Simulation summary

Task: estimate the r²SCAN on HSE06 geometries result for a Ge-on-La substitution in A-La2O3 (charge 0, spin 1/2, about C3v symmetry, nucleus: La with 7 O at 2.35 to 2.67 Å, 3.48 Å from the atom with the most spin, mean of 3 alike) (remark: this charge is never the stable one; the isotropic part lacks core polarization).
Answer: isotropic ¹³⁹La hyperfine coupling a 16.1 MHz and axial ¹³⁹La hyperfine coupling b (A∥ = a + 2b) 0.71 MHz